Computed values

Task: estimate the LC-ωPBE-D3(BJ)/SMD//B3LYP-D4 result for the reaction of H2O2 with Ti(OH)3(NHTiF3) in water to give TiF3(OOH) and Ti(OH)3(NH2) (1 M in pure H2O, no dissociation, no explicit solvent waters) (remark: checked against only a few measurements).
Answer: reaction Gibbs energy Δ_rG at 25 °C -88.1 kJ mol⁻¹

Task: estimate the DLPNO-CCSD(T)/CBS//B3LYP-D4 plus ωB97M-V/SMD solvation result for H2O + SiF3(OHf(OH)3) → SiF3(OH) + Hf(OH)4 (in water) (1 M in pure H2O, no dissociation, no explicit solvent waters) (remark: checked against only a few measurements).
Answer: reaction Gibbs energy Δ_rG at 25 °C 29.7 kJ mol⁻¹

Task: estimate the ωB97M-V/SMD//B3LYP-D4 result for the reaction of H2O2 with Si(OH)2(NHSiH3)2 in water to give SiH3(NH2) and Si(OH)2(OOH)(NHSiH3) (1 M in pure H2O, no dissociation, no explicit solvent waters) (remark: checked against only a few measurements).
Answer: reaction Gibbs energy Δ_rG at 25 °C -13.9 kJ mol⁻¹ and electronic reaction energy -10.5 kJ mol⁻¹

Task: estimate the DLPNO-CCSD(T)/CBS//B3LYP-D4 plus ωB97M-V/SMD solvation result for the aqueous reaction HF + Si(OH)3(Si(SiH3)3) → SiF(OH)3 + SiH(SiH3)3 (undissociated molecules at 1 mol/L in pure water, no explicit solvent) (remark: checked against only a few measurements; the continuum hydrates HF too weakly).
Answer: reaction Gibbs energy Δ_rG at 25 °C -145.9 kJ mol⁻¹

Task: estimate the ωB97M-V/C-PCM//B3LYP-D4 result for the reaction of H2O2 with Zn(OH)(SeH)(H2O)2 in water to give H2O and Zn(OH)(OSeH)(H2O)2 (1 M in pure H2O, no dissociation, no explicit solvent waters) (remark: checked against only a few measurements).
Answer: reaction Gibbs energy Δ_rG at 25 °C -141.1 kJ mol⁻¹

Q: What does r2SCAN-D4/SMD//B3LYP-D4 give for the reaction CH3C(O)OOH + SiF3(Si(GeH3)(SiH3)2) → CH3COOH + SiF3(OSi(GeH3)(SiH3)2) in aqueous solution (1 M in pure H2O, no dissociation, no explicit solvent waters) (remark: checked against only a few measurements)?
A: The reaction Gibbs energy Δ_rG at 25 °C is -483.7 kJ mol⁻¹.

Q: What does r2SCAN-D4/SMD//B3LYP-D4 give for HF + SiF3(OHf(OH)3) → SiF4 + Hf(OH)4 (in water) (1 M in pure H2O, no dissociation, no explicit solvent waters) (remark: checked against only a few measurements; the continuum hydrates HF too weakly)?
A: The reaction Gibbs energy Δ_rG at 25 °C is 11.5 kJ mol⁻¹.

Q: What does LC-ωPBE-D3(BJ)/SMD//B3LYP-D4 give for the aqueous reaction SiF3(CH2CH3) + HF → CH3(CH3) + SiF4 (undissociated molecules at 1 mol/L in pure water, no explicit solvent) (remark: checked against only a few measurements; the continuum hydrates HF too weakly)?
A: The reaction Gibbs energy Δ_rG at 25 °C is -93.6 kJ mol⁻¹.

Q: What does PBE0-D3(BJ)/SMD//B3LYP-D4 give for the aqueous reaction SiH2(CH3)2 + H2O2 → SiH(OH)(CH3)2 + H2O (undissociated molecules at 1 mol/L in pure water, no explicit solvent) (remark: checked against only a few measurements)?
A: The reaction Gibbs energy Δ_rG at 25 °C is -423.6 kJ mol⁻¹.

Q: What does PBE0-D3(BJ)/SMD//B3LYP-D4 give for the reaction of H2O with Cd(OH)(SeH)(H2O)2 in water to give Cd(OH)2(H2O)2 and SeH2 (1 M in pure H2O, no dissociation, no explicit solvent waters) (remark: checked against only a few measurements)?
A: The reaction Gibbs energy Δ_rG at 25 °C is 94.0 kJ mol⁻¹.

Q: What does ωB97M-V/C-PCM//B3LYP-D4 give for the reaction of HOCl with SiH(OH)(SiH3)2 in water to give HCl and SiH(OH)(SiH3)(OSiH3) (1 M in pure H2O, no dissociation, no explicit solvent waters) (remark: checked against only a few measurements)?
A: The reaction Gibbs energy Δ_rG at 25 °C is -447.4 kJ mol⁻¹.

Q: What does ωB97M-V/C-PCM//B3LYP-D4 give for HF + Si(OH)3(Si(GeH3)(SiH3)2) → SiF(OH)3 + SiH(GeH3)(SiH3)2 (in water) (1 M in pure H2O, no dissociation, no explicit solvent waters) (remark: checked against only a few measurements)?
A: The reaction Gibbs energy Δ_rG at 25 °C is -151.3 kJ mol⁻¹.

Q: What does DLPNO-CCSD(T)/CBS//B3LYP-D4 plus ωB97M-V/SMD solvation give for the aqueous reaction H2O2 + GeH(GeH3)(SiH3)2 → H2O + Ge(OH)(GeH3)(SiH3)2 (undissociated molecules at 1 mol/L in pure water, no explicit solvent) (remark: checked against only a few measurements)?
A: The reaction Gibbs energy Δ_rG at 25 °C is -352.8 kJ mol⁻¹.

Q: What does r2SCAN-D4/SMD//B3LYP-D4 give for the aqueous reaction HF + Si(OH)3(CH2SiF3) → Si(OH)3(CH3) + SiF4 (undissociated molecules at 1 mol/L in pure water, no explicit solvent) (remark: checked against only a few measurements; the continuum hydrates HF too weakly)?
A: The reaction Gibbs energy Δ_rG at 25 °C is -102.6 kJ mol⁻¹.

Q: What does DLPNO-CCSD(T)/CBS//B3LYP-D4 plus ωB97M-V/SMD solvation give for the aqueous reaction HF + C2H8O2Si2 (SMILES O[Si]1(O)C[SiH2]C1) → SiF(OH)2(CH2SiH2CH3) (1 M in pure H2O, no dissociation, no explicit solvent waters) (remark: checked against only a few measurements; the continuum hydrates HF too weakly)?
A: The reaction Gibbs energy Δ_rG at 25 °C is -191.0 kJ mol⁻¹.

Q: What does DLPNO-CCSD(T)/CBS//B3LYP-D4 plus ωB97M-V/SMD solvation give for the reaction of HF with Cd(OH)(TeH)(H2O)2 in water to give CdF(OH)(H2O)2 and TeH2 (1 M in pure H2O, no dissociation, no explicit solvent waters) (remark: checked against only a few measurements; the continuum hydrates HF too weakly)?
A: The reaction Gibbs energy Δ_rG at 25 °C is 60.0 kJ mol⁻¹.

Q: What does DLPNO-CCSD(T)/CBS//B3LYP-D4 plus ωB97M-V/SMD solvation give for the aqueous reaction Si(OH)3(OCH3) + H3PO4 → CH3OH + Si(OH)3(OP(O)(OH)2) (undissociated molecules at 1 mol/L in pure water, no explicit solvent) (remark: checked against only a few measurements)?
A: The reaction Gibbs energy Δ_rG at 25 °C is -2.7 kJ mol⁻¹.

Q: What does PBE0-D3(BJ)/SMD//B3LYP-D4 give for the aqueous reaction CH3C(O)OOH + SiF3(SiH2PH2) → CH3COOH + SiF3(OSiH2PH2) (undissociated molecules at 1 mol/L in pure water, no explicit solvent) (remark: checked against only a few measurements)?
A: The reaction Gibbs energy Δ_rG at 25 °C is -513.5 kJ mol⁻¹.

Task: estimate the DLPNO-CCSD(T)/CBS//B3LYP-D4 plus ωB97M-V/SMD solvation result for the reaction of HF with SiF3(CH2CH2SiH3) in water to give SiH3(CH2CH3) and SiF4 (1 M in pure H2O, no dissociation, no explicit solvent waters) (remark: checked against only a few measurements; the continuum hydrates HF too weakly).
Answer: reaction Gibbs energy Δ_rG at 25 °C -110.4 kJ mol⁻¹